According to HSE, In on Zr's site in monoclinic ZrO2 in P21/c (charge +1, spin 1, about C1 symmetry, nucleus: O with 3 Zr at 2.05 to 2.18 Å, 2.7 Å from the atom with the most spin) (remark: a lower, rearranged state exists) has an atomic p spin population ρ_p (PAW sphere) of 0.063 electrons.